At the r2SCAN meta-GGA level, a dilute As impurity in ordered TiGe0.5Si1.5 (C2221) shows an E_sol(As) of -0.34 eV, an arsenic solution energy E_sol at saturation of 0.23 eV, a misfit volume of As of -0.4 Å³ and a change in heat of solution ΔH_sol on going from the elemental reference to saturation of 0.58 eV. According to r2SCAN+rVV10, with faces that a learned potential relaxed and DFT didn't, BiIn3Te2 (I4/mmm) has a nanoparticle formation energy ΔE_f at a size of 5 nm, using slab models relaxed only with a machine-learned interatomic potential of -0.169 eV per atom. At the r2SCAN+rVV10 level, N_i in zinc-blende InP shows a binding energy E_b of one inserted N atom of -2.39 eV, a relaxation volume of one N interstitial of 12.6 Å³ and a N-induced change in net cell magnetic moment (one atom added) of 1 μB. According to r2SCAN meta-GGA, BiScO3 (C2/c) has a calculated E_g^dir of 3.38 eV. At the a fit to the RPA's screening (on r2SCAN's bands) level, CuSbS3 (P21/c) shows a reciprocal screening length of 1.21 Å⁻¹. According to DFT-LDA, TaCr2 (P63/mmc) has a γ (most stable face and termination) of 3.32 J m-2. At the r2SCAN+rVV10 level, the (1 0 0) facet of Ti2Se (Pnnm) shows a work function φ of 3.99 eV. At the r2SCAN meta-GGA level, the (11-20) facet of Hf5ZnSb3 (P63/mcm) shows a surface energy σ of 1.51 J m-2.